Simulation summary

1. Ru2CuAl (Pmn2_1), (100) slab, film thickness 4.3 Å: PBE (remark: doubtful) density of states within about 0.2 eV of the Fermi energy 0.489 states/eV per atom